First-principles data

[DFT (r2SCAN)] InGaZnO4 in a low-density amorphous state at 5.53 g/cm³, O atom (bonded to 3 In and 1 Ga; 2.68 Å from the defect) at an O vacancy (charge +2; the missing O was bonded to 2 In, 1 Ga and 1 Zn; nearest metals Ga at 2.2 Å, In at 2.3 Å, In at 2.6 Å, Zn at 3.7 Å and Zn at 3.7 Å) (remark: not checked against measurements; a learned potential made the glass; includes a lasting rearrangement of the glass; without the cell's charged background, about 0.2 eV higher per unit of positive charge; with the core hole its sign may differ): initial-state O 1s binding-energy shift (relative to its element's mean in the defect-free film) = 0.28 eV, initial-state O 1s binding-energy shift (relative to the same atom without the defect) = 0.35 eV